Computed values

Task: estimate the RPBE at r2SCAN's lattice result for C on Si's site next to Hf on Si's site in α-quartz SiO2 [P3221] (charge 0, C1 symmetry, local vibrational mode: the 3rd highest of 5, in a phonon gap) (remark: its lab check passed, but had no case like this; the structure may be metastable in r2SCAN).
Answer: ω_harm 916 1/cm

Q: What does r2SCAN+rVV10 give for the band of the bend of SiH bonded to three Si (4 modes per cell) at the reacting site before the step Si-H* + HfBr4 → Si-HfBr3* + HBr on Si(100)-(2×1), with one H on each dimer atom (1.2 nm² cell)?
A: The mean harmonic wavenumber weighted by IR intensity is 619 1/cm and the harmonic frequency ω of the deuterated analog (D for H) is 458 1/cm.